* dissociative ionization of gas-phase GeH3(NCO) by electron impact to give GeH2(NCO)⁺ + H + 2e⁻: ωB97M-V//ωB97X-D3(BJ) (remark: not checked against measurements) reaction threshold energy from thermochemistry at 0 K 11.25 eV
* isolated neutral Br–Sr diatomic system, lowest state found, φ defined by V(r) = (Z_1Z_2e²/4πε_0r)φ(r): scalar-relativistic r2SCAN (remark: not checked against measurements) interatomic screening function at 1.3 Å separation 0.00398, interatomic screening function at 1.4 Å separation 0.00299, interatomic screening function at 1.5 Å separation 0.00221, interatomic screening function at 1.6 Å separation 0.00157, interatomic screening function at 1.8 Å separation 0.000664, interatomic screening function at 2 Å separation 9.87e-05
* an O vacancy in amorphous In-Ga-Zn oxide (In:Ga:Zn = 3:1:1), 168-atom sample no. 8, Fermi level at the conduction band minimum, against ½O2: DD-PBE0 (remark: a learned potential made the glass; not checked against measurements) sum of the lowest formation energy and the long-range migration barrier, charge +2 3.41 eV
* gas-phase dissociative ionization e⁻ + SbH(NHMe)2 → Sb(NHMe)2 + H⁺ + 2 e⁻: PBE0-D3(BJ)//ωB97X-D3(BJ) (remark: not checked against measurements) reaction threshold energy from thermochemistry at 0 K 16.28 eV
* Σ25(430) STGB (rotation axis [001]) in face-centered cubic Ag: DFT (PBEsol) (remark: the same calculation in r2SCAN missed its lab check; may depend on the cell's size) interfacial energy of the grain boundary 0.496 J m⁻²
* Rh deposition on the Rh(111) substrate by thermal ALD with Rh(acetylacetonate)(CO)2, O2 and CH3OH dosed in that order, doses: 10 Pa for 2 s then 100 Pa for 10 s then 100 Pa for 10 s, with 5 s purges, acac: acetylacetonate: a mean-field microkinetic model on optB88-vdW//rev-vdW-DF2 (worse than guessing on published processes) (remark: this model missed its lab check; depends on steps whose barriers are unknown; the model has no sink for the precursor's carbon, so any that stays limits growth; no sign that the precursor is stable) upper temperature limit of the ALD window (scanned from 50 to 400 °C) 225 °C
* 4-layer stack of InSe in AbbA CaaC AbbA BaaB stacking, stacking listed bottom to top, anions in uppercase: rev-vdW-DF2 with spin-orbit coupling (remark: not checked against measurements) valence band maximum with respect to the top-side vacuum level, at 0.15 of the Γ→K distance -5.614 eV, fraction of the VBM probability density in layer 1 from the bottom 16 %, fraction of the VBM probability density in layer 2 from the bottom 36 %, fraction of the VBM probability density in layer 3 from the bottom 33 %, fraction of the VBM probability density in layer 4 from the bottom 14 %, energy of the conduction band bottom at the zone centre with the top-side vacuum level set to zero -5.024 eV
* cyclo[C(CH2CH3)CH2CH2CH2CH2]* + * → cyclo[C(CH2CH3)CH2CH2CH2CH]* + H* over Ru(0001): harmonic transition-state theory on rev-vdW-DF2 (remark: this method missed its lab check on barriers; the saddle is mainly another motion than the bond's breaking) log10(k1/s⁻¹), forward step, T = 200 °C 10.9, log10(k1/s⁻¹), forward step, T = 300 °C 11.3, log10(k1/s⁻¹), forward step, T = 400 °C 11.5, common logarithm of the rate constant of the back reaction in s⁻¹ per site, at 300 °C and unit coverages 3.3
* production of OH⁻ plus GeF3 by dissociative attachment of a free electron to vapor-phase GeF3(OH): PBE0-D3(BJ)//ωB97X-D3(BJ) (remark: not checked against measurements) reaction threshold energy from thermochemistry at 0 K 2.66 eV
* CH3Br adsorbed on Al/Sc-terminated Al3Sc(111): detailed balance with unit sticking on r2SCAN+rVV10//rev-vdW-DF2 (remark: the same calculation in rev-vdW-DF2 missed its lab check on binding energies) log10 k_des (s⁻¹) at 200 °C 8.2, log10 k_des (s⁻¹) at 300 °C 9.3, log10 k_des (s⁻¹) at 400 °C 10.0
* Nb(110) with 3.3×10¹⁴ F/cm² on its terrace, etch step *NbOF2 + *F → NbOF3(g) (the Nb is an adatom, and takes F from the terrace), 1.23 nm² supercell: transition-state theory on rev-vdW-DF2//r2SCAN+rVV10 (remark: not checked against measurements; its electronic state is in doubt; the products lie above the transition state) decimal logarithm of the rate constant for surmounting the barrier (s⁻¹) at T = 25 °C 2.5, decimal logarithm of the rate constant for surmounting the barrier (s⁻¹) at T = 250 °C 6.8, decimal logarithm of the rate constant for surmounting the barrier (s⁻¹) at T = 600 °C 9.2
* gas-phase reaction YCp2(SiMe3) → YCp2 + SiMe3: ωB97M(2)//PBE0-D3(BJ) (remark: not checked against measurements) BDE_298 245.6 kJ mol⁻¹